Calculated properties

Q: What does r²SCAN+rVV10 give for a free-standing (-111) film of 6 cation layers cut from monoclinic (P21/c) Hf0.5Zr0.5O2 (Hf and Zr in alternate planes, bare, doped with 1 N for O and 1 F for O per 44 Å² cell, dopants in the middle layers) (remark: not checked against measurements; the k-mesh can miss a band edge)?
A: The depth of the valence band maximum below the higher of the two surface vacuum levels is 6.88 eV, the surface ionization potential on the side where the vacuum level lies lower is 6.75 eV, the electron affinity (E_vac − EC), higher-E_vac face is 2.96 eV, the electron affinity relative to the lower of the film's two vacuum levels is 2.83 eV and the computed band gap (counting any surface states) is 3.92 eV.

Task: estimate the one-shot HSE06 on r²SCAN+rVV10 orbitals and geometries result for a freestanding (-111)-oriented monoclinic ZrO2 (P21/c) thin film with a thickness of 6 cation layers (with 2 H2O taken up on each face, doped with 1 La for Zr and 1 interstitial H per 44 Å² cell, dopants in the middle layers) (remark: not checked against measurements; sensitive to the arrangement of H; the k-mesh can miss a band edge).
Answer: depth of the valence band maximum below the higher of the two surface vacuum levels 7.40 eV, surface ionization potential on the side where the vacuum level lies lower 7.04 eV, electron affinity (E_vac − EC), higher-E_vac face 2.27 eV, electron affinity relative to the lower of the film's two vacuum levels 1.91 eV and computed band gap (counting any surface states) 5.13 eV

Q: What does one-shot HSE06 on r²SCAN+rVV10 orbitals and geometries give for a free-standing (100) film of 6 cation layers cut from polar orthorhombic (Pca21) ZrO2 (polar axis c, 1×2 cell, bare, doped with 1 N for O and 1 F for O per 51 Å² cell, dopants in the second cation layer) (remark: not checked against measurements; the doped film is only metastable; the k-mesh can miss a band edge)?
A: The ionization potential (IP) at the face nearest the dopants is 7.81 eV, the IP (far surface) is 8.14 eV, the surface electron affinity on the side of the slab closer to the dopants is 3.09 eV, the electron affinity Eea of the film face away from the dopants is 3.42 eV and the computed band gap (counting any surface states) is 4.72 eV.

Task: estimate the one-shot HSE06 on r²SCAN+rVV10 orbitals and geometries result for a free-standing (111) film of 4 cation layers cut from brookite (Pbca) TiO2 (indexed on a 9.2 × 5.4 × 5.1 Å cell, with 7 H2O taken up on each face per 74 Å² cell) (remark: this method missed its lab check; some molecules are loosely bound and turn easily; sensitive to the arrangement of H; the k-mesh can miss a band edge).
Answer: ionisation potential from the bulk valence band maximum averaged over the two faces 7.63 eV

Q: What does HSE06 on r²SCAN+rVV10 geometries give for a free-standing (010) slab of nonpolar orthorhombic (Pbcn) HfO2 with 6 cation layers (indexing cell 4.9 Å × 5.7 Å × 5.2 Å, H2O uptake of 1 per 25 Å² per side) (remark: not checked against measurements; it may have no barrier to the lower form; sensitive to the arrangement of H; only metastable; the k-mesh can miss a band edge)?
A: The ionization energy averaged over both surfaces is 7.83 eV, the mean electron affinity of the two faces is 1.58 eV and the computed band gap (counting any surface states) is 6.24 eV.